First-principles data

Formula, Space group, Theory, Real part of the dielectric function at 633 nm, ε″(633 nm)
Hf5Al, Cmmm, r2SCAN, -6.3, 22
Y-Mg-Zn-Al compound Y2MgZn4Al3, P-4m2, r2SCAN, -0.05, 26
Sr-La-Ag-Al compound SrLa2Ag2Al7, R-3m, r2SCAN, -4.1, 28
Ba2LaPdO6, Fm-3m, r2SCAN, 5.3, 0.27
Sr-Ag-In-Sn compound Sr2Ag3In4Sn, P-4m2, r2SCAN, -4.3, 19
La-Ni compound LaNi3, R-3m, r2SCAN, -2.1, 27
Ni2Te, P-3m1, r2SCAN+rVV10, -0.46, 16
Hf2V3Ir, R-3m, r2SCAN, -7.5, 36
NaLaGa4, P-6m2, r2SCAN, 5.1, 40
Ti2CSe, P63/mmc, r2SCAN, 1.4, 13
erbium iron germanide ErFe2Ge2, I4/mmm, r2SCAN, -0.85, 16
Ca-In-Ga compound Ca3In2Ga2, C2/m, r2SCAN, -2.7, 21